With r2SCAN, we obtain for PdPtSi2 (P21/m) a modulus of rigidity of 76 GPa and an elastic modulus (E) of 199 GPa.
Calculations on MgFeGaO4 (Imma) with r2SCAN+U yield a modulus of rigidity of 79 GPa and an elastic modulus (E) of 207 GPa.
Calculations on CrAl6 (Cmcm) with r2SCAN yield a modulus of rigidity of 56 GPa and an elastic modulus (E) of 139 GPa.
Calculations on In3Se2S2 (R-3m) with r2SCAN+rVV10 yield a modulus of rigidity of 19 GPa and an elastic modulus (E) of 50 GPa.
Calculations on La2SiP (Cmcm) with LDA yield a modulus of rigidity of 40 GPa and an elastic modulus (E) of 102 GPa.
Calculations on Zn6VO4(PO4)3 (P1) with r2SCAN yield a modulus of rigidity of 28 GPa and an elastic modulus (E) of 76 GPa.
With r2SCAN, we obtain for VMnCoGa (P-43m) a modulus of rigidity of 97 GPa and an elastic modulus (E) of 217 GPa.
With r2SCAN, we obtain for Mn4Co3 (I4/mmm) a modulus of rigidity of 102 GPa and an elastic modulus (E) of 254 GPa.
Calculations on orthorhombic potassium tetrathioantimonate with r2SCAN+rVV10 yield a modulus of rigidity of 5 GPa and an elastic modulus (E) of 15 GPa.
Calculations on Li2VF6 (P42/mnm) with r2SCAN yield a modulus of rigidity of 34 GPa and an elastic modulus (E) of 85 GPa.
Calculations on cupric chloride (CuCl2) (P-1) with r2SCAN+rVV10 yield a modulus of rigidity of 13 GPa and an elastic modulus (E) of 34 GPa.
With r2SCAN+U, we obtain for Cr4SnS8 (F-43m) a modulus of rigidity of 31 GPa and an elastic modulus (E) of 80 GPa.
With r2SCAN+rVV10, we obtain for TlLa4Te3 (Pm-3m) a modulus of rigidity of 30 GPa and an elastic modulus (E) of 76 GPa.
With r2SCAN, we obtain for MgCdZn2Te4 (I-42m) a modulus of rigidity of 18 GPa and an elastic modulus (E) of 48 GPa.
Calculations on KGd2CuS4 (Cmcm) with r2SCAN yield a modulus of rigidity of 33 GPa and an elastic modulus (E) of 82 GPa.
With r2SCAN, we obtain for SrCu5P2 (Immm) a modulus of rigidity of 49 GPa and an elastic modulus (E) of 128 GPa.